Simulation summary

Q: What does r²SCAN+rVV10//rev-vdW-DF2 give for the reaction Ni2Al3(s) + Ni(CH2CHCH2)2(g) → 3 NiAl(s) + 7/2 C(s) + 5/2 CH4(g) (remark: this method missed its lab check, putting depositions too far uphill)?
A: The electronic reaction energy is -4.87 eV, the reaction free energy with each gas at 1 bar (200 °C) is -5.70 eV, the reaction free energy with each gas at 1 bar (300 °C) is -5.86 eV and the reaction free energy with each gas at 1 bar (400 °C) is -6.01 eV.

Q: What does RPBE//rev-vdW-DF2 give for the reaction 5 Mo((CH3)3CN)2(N(CH3)2)2(g) + 3/2 Si2Cl6(g) → Mo5Si3(s) + 10 CH3C(CH2)CH3(g) + 10 CH3NCH2(g) + 11/2 H2(g) + 5 N2(g) + 9 HCl(g) (remark: this method missed its lab check, putting depositions too far uphill)?
A: The electronic reaction energy is 16.00 eV, the reaction free energy with each gas at 1 bar (200 °C) is -11.16 eV, the reaction free energy with each gas at 1 bar (300 °C) is -16.02 eV and the reaction free energy with each gas at 1 bar (400 °C) is -20.89 eV.

Q: What does optB88-vdW//rev-vdW-DF2 give for the reaction Co(CO)3(NO)(g) + 2 SiH3N(CH3)2(g) → CoSi2(s) + HN(CH3)2(g) + HCN(g) + 4 CO(g) + 7/2 H2(g) + NH3(g) (remark: this method missed its lab check, putting depositions too far uphill)?
A: The electronic reaction energy is 2.64 eV, the reaction free energy with each gas at 1 bar (200 °C) is -2.52 eV, the reaction free energy with each gas at 1 bar (300 °C) is -3.47 eV and the reaction free energy with each gas at 1 bar (400 °C) is -4.43 eV.

Task: estimate the rev-vdW-DF2 result for the reaction 1/2 [Cu(iPr-amd)]2(g) + 1/2 AlH3(N(CH3)3)(g) → Cu(s) + 1/2 AlH2(iPr-amd)(g) + 1/2 HiPr-amd(g) + 1/2 N(CH3)3(g) (HiPr-amd: N,N'-diisopropylacetamidine, iPr-amd: N,N'-diisopropylacetamidinate) (remark: this method missed its lab check, putting depositions too far uphill).
Answer: electronic reaction energy -0.91 eV, reaction free energy with each gas at 1 bar (200 °C) -1.38 eV, reaction free energy with each gas at 1 bar (300 °C) -1.48 eV and reaction free energy with each gas at 1 bar (400 °C) -1.57 eV

Task: estimate the optB88-vdW//rev-vdW-DF2 result for the reaction Ru(CO)5(g) + Al(CH3)3(g) → RuAl(s) + 3/2 C2H6(g) + 5 CO(g) (remark: this method missed its lab check, putting depositions too far uphill).
Answer: electronic reaction energy 1.28 eV, reaction free energy with each gas at 1 bar (200 °C) -1.47 eV, reaction free energy with each gas at 1 bar (300 °C) -2.01 eV and reaction free energy with each gas at 1 bar (400 °C) -2.53 eV

Task: estimate the rev-vdW-DF2 result for the reaction 2 Ni(acac)2(g) + 7 AlI3(g) + 13/2 H2(g) → Ni2Al3(s) + 4 Al(acac)I2(g) + 13 HI(g) (acac: acetylacetonate) (remark: this method missed its lab check, putting depositions too far uphill).
Answer: electronic reaction energy -0.76 eV, reaction free energy with each gas at 1 bar (200 °C) -1.86 eV, reaction free energy with each gas at 1 bar (300 °C) -2.04 eV and reaction free energy with each gas at 1 bar (400 °C) -2.22 eV

Task: estimate the rev-vdW-DF2 result for the reaction Mo((CH3)3CN)2(N(CH3)2)2(g) + N2H4(g) → MoN(s) + 2 CH3C(CH2)CH3(g) + 4 HCN(g) + 7 H2(g) + 1/2 N2(g) (remark: this method missed its lab check, putting depositions too far uphill).
Answer: electronic reaction energy 7.56 eV, reaction free energy with each gas at 1 bar (200 °C) -2.00 eV, reaction free energy with each gas at 1 bar (300 °C) -3.59 eV and reaction free energy with each gas at 1 bar (400 °C) -5.19 eV

Q: What does RPBE//rev-vdW-DF2 give for the reaction Ir(hfac)(CO)2(g) + 15/2 O3(g) → Ir(s) + 5/2 CF2O(g) + 9/2 CO2(g) + 15/2 O2(g) + HF(g) (hfac: hexafluoroacetylacetonate) (remark: this method missed its lab check, putting depositions too far uphill)?
A: The electronic reaction energy is -27.82 eV, the reaction free energy with each gas at 1 bar (200 °C) is -32.75 eV, the reaction free energy with each gas at 1 bar (300 °C) is -33.77 eV and the reaction free energy with each gas at 1 bar (400 °C) is -34.78 eV.

Q: What does rev-vdW-DF2 give for WO2Cl2 (g) + 3 HCOOH (g) = W (s) + 3 CO2 (g) + 2 HCl (g) + 2 H2O (g) (remark: this method missed its lab check, putting depositions too far uphill)?
A: The electronic reaction energy is 0.83 eV, the reaction free energy with each gas at 1 bar (200 °C) is -1.09 eV, the reaction free energy with each gas at 1 bar (300 °C) is -1.45 eV and the reaction free energy with each gas at 1 bar (400 °C) is -1.81 eV.

Q: What does RPBE//rev-vdW-DF2 give for the reaction Hf(CH3)2Cp2(g) + 1/2 Si2H6(g) → HfSi(s) + 2 CpH(g) + 1/2 C2H4(g) + 1/2 H2(g) + CH4(g) (remark: this method missed its lab check, putting depositions too far uphill)?
A: The electronic reaction energy is -0.09 eV, the reaction free energy with each gas at 1 bar (200 °C) is -1.62 eV, the reaction free energy with each gas at 1 bar (300 °C) is -1.94 eV and the reaction free energy with each gas at 1 bar (400 °C) is -2.25 eV.

Q: What does RPBE//rev-vdW-DF2 give for MoI4 + 10/3 SiH3N(CH3)2 → MoSi2 + 4/3 SiI3N(CH3)2 + 2 CH3NCH2 + 6 H2, with MoSi2 solid and all other species gaseous (remark: this method missed its lab check, putting depositions too far uphill)?
A: The electronic reaction energy is -0.44 eV, the reaction free energy with each gas at 1 bar (200 °C) is -3.46 eV, the reaction free energy with each gas at 1 bar (300 °C) is -3.99 eV and the reaction free energy with each gas at 1 bar (400 °C) is -4.52 eV.

Q: What does RPBE//rev-vdW-DF2 give for the reaction Ru(CH2CHCHCH2)(PhEt)(g) + 4 HCHO(g) → Ru(s) + 6 C2H2(g) + 4 CO(g) + 6 H2(g) (PhEt: ethylbenzene) (remark: this method missed its lab check, putting depositions too far uphill)?
A: The electronic reaction energy is 13.99 eV, the reaction free energy with each gas at 1 bar (200 °C) is 4.67 eV, the reaction free energy with each gas at 1 bar (300 °C) is 3.07 eV and the reaction free energy with each gas at 1 bar (400 °C) is 1.45 eV.

Task: estimate the r²SCAN+rVV10//rev-vdW-DF2 result for the reaction NiCl2(g) + SiH(CH3)3(g) → Ni(s) + SiCl(CH3)3(g) + HCl(g) (remark: this method missed its lab check, putting depositions too far uphill).
Answer: electronic reaction energy -2.15 eV, reaction free energy with each gas at 1 bar (200 °C) -1.94 eV, reaction free energy with each gas at 1 bar (300 °C) -1.90 eV and reaction free energy with each gas at 1 bar (400 °C) -1.86 eV

Task: estimate the RPBE//rev-vdW-DF2 result for TiSi(s) formation via Ti(C6H6)2(g) + 1/3 Si3H8(g) → TiSi(s) + 2 C6H6(g) + 4/3 H2(g) (remark: this method missed its lab check, putting depositions too far uphill).
Answer: electronic reaction energy -2.00 eV, reaction free energy with each gas at 1 bar (200 °C) -3.11 eV, reaction free energy with each gas at 1 bar (300 °C) -3.33 eV and reaction free energy with each gas at 1 bar (400 °C) -3.55 eV

Task: estimate the r²SCAN+rVV10//rev-vdW-DF2 result for the reaction Ni(EtCp)2(g) + 2 SiH2Cl2(g) → NiSi2(s) + 2 cyclo[C(CHCH3)CHCHCHCH](g) + H2(g) + 4 HCl(g) (remark: this method missed its lab check, putting depositions too far uphill).
Answer: electronic reaction energy 3.96 eV, reaction free energy with each gas at 1 bar (200 °C) 1.10 eV, reaction free energy with each gas at 1 bar (300 °C) 0.58 eV and reaction free energy with each gas at 1 bar (400 °C) 0.06 eV

Q: What does RPBE//rev-vdW-DF2 give for the reaction MoO2(acac)2(g) + 6 SiH4(g) → Mo(s) + 2 CH2CCHCCH(g) + 6 SiO(g) + 15 H2(g) (acac: acetylacetonate) (remark: this method missed its lab check, putting depositions too far uphill)?
A: The electronic reaction energy is 15.17 eV, the reaction free energy with each gas at 1 bar (200 °C) is 3.15 eV, the reaction free energy with each gas at 1 bar (300 °C) is 0.97 eV and the reaction free energy with each gas at 1 bar (400 °C) is -1.23 eV.

Task: estimate the r²SCAN+rVV10//rev-vdW-DF2 result for the reaction Rh(MeCp)(chd)(g) + 11/2 O3(g) → Rh(s) + C6H6(g) + 6 CO2(g) + 9/2 H2O(g) (chd: 1,3-cyclohexadiene) (remark: this method missed its lab check, putting depositions too far uphill).
Answer: electronic reaction energy -44.38 eV, reaction free energy with each gas at 1 bar (200 °C) -47.52 eV, reaction free energy with each gas at 1 bar (300 °C) -48.22 eV and reaction free energy with each gas at 1 bar (400 °C) -48.91 eV

Q: What does RPBE//rev-vdW-DF2 give for the reaction 4 TiCpCl3(g) + 2 SiH4(g) → TiSi2(s) + 3 TiCl4(g) + 26/3 C2H2(g) + 8/3 CH4(g) (remark: this method missed its lab check, putting depositions too far uphill)?
A: The electronic reaction energy is 15.37 eV, the reaction free energy with each gas at 1 bar (200 °C) is 8.52 eV, the reaction free energy with each gas at 1 bar (300 °C) is 7.17 eV and the reaction free energy with each gas at 1 bar (400 °C) is 5.83 eV.

Q: What does RPBE//rev-vdW-DF2 give for the reaction 2 Cu(s) + Cu(P(CH3)3)(acac)(g) → Cu3P(s) + 3 C(s) + CO2(g) + 4 CH4(g) (acac: acetylacetonate) (remark: this method missed its lab check, putting depositions too far uphill)?
A: The electronic reaction energy is -2.19 eV, the reaction free energy with each gas at 1 bar (200 °C) is -4.82 eV, the reaction free energy with each gas at 1 bar (300 °C) is -5.31 eV and the reaction free energy with each gas at 1 bar (400 °C) is -5.79 eV.

Q: What does r²SCAN+rVV10//rev-vdW-DF2 give for the reaction 7 Al(CH3CH(CH2)CH3)3(g) + ZrI4(g) → ZrAl3(s) + 4 Al(CH3CH(CH2)CH3)2I(g) + 13 CH3C(CH2)CH3(g) + 13/2 H2(g) (remark: this method missed its lab check, putting depositions too far uphill)?
A: The electronic reaction energy is 8.89 eV, the reaction free energy with each gas at 1 bar (200 °C) is -3.96 eV, the reaction free energy with each gas at 1 bar (300 °C) is -6.25 eV and the reaction free energy with each gas at 1 bar (400 °C) is -8.55 eV.

Q: What does RPBE//rev-vdW-DF2 give for the reaction 9 W(s) + WH2Cp2(g) → 10 WC(s) + 6 H2(g) (remark: this method missed its lab check, putting depositions too far uphill)?
A: The electronic reaction energy is -3.11 eV, the reaction free energy with each gas at 1 bar (200 °C) is -6.76 eV, the reaction free energy with each gas at 1 bar (300 °C) is -7.25 eV and the reaction free energy with each gas at 1 bar (400 °C) is -7.74 eV.

Q: What does rev-vdW-DF2 give for the reaction Ni(EtCp)2(g) + 11/2 [AlH(CH3)2]2(g) → NiAl3(s) + 2 Al(EtCp)(CH3)2(g) + 6 Al(CH3)3(g) + 11/2 H2(g) (remark: this method missed its lab check, putting depositions too far uphill)?
A: The electronic reaction energy is 0.48 eV, the reaction free energy with each gas at 1 bar (200 °C) is -4.53 eV, the reaction free energy with each gas at 1 bar (300 °C) is -5.49 eV and the reaction free energy with each gas at 1 bar (400 °C) is -6.45 eV.

Q: What does r²SCAN+rVV10//rev-vdW-DF2 give for Pt(CH3)2(CO)2 (g) + 2 NH3 (g) = Pt (s) + 2 HCN (g) + 2 CO (g) + 5 H2 (g) (remark: this method missed its lab check, putting depositions too far uphill)?
A: The electronic reaction energy is 6.31 eV, the reaction free energy with each gas at 1 bar (200 °C) is 1.62 eV, the reaction free energy with each gas at 1 bar (300 °C) is 0.88 eV and the reaction free energy with each gas at 1 bar (400 °C) is 0.13 eV.

Q: What does optB88-vdW//rev-vdW-DF2 give for the reaction 1/2 [CoCl2]2(g) + 2 SiH(CH3)3(g) → Co(s) + 2 SiCl(CH3)3(g) + H2(g) (remark: this method missed its lab check, putting depositions too far uphill)?
A: The electronic reaction energy is -2.65 eV, the reaction free energy with each gas at 1 bar (200 °C) is -2.70 eV, the reaction free energy with each gas at 1 bar (300 °C) is -2.70 eV and the reaction free energy with each gas at 1 bar (400 °C) is -2.71 eV.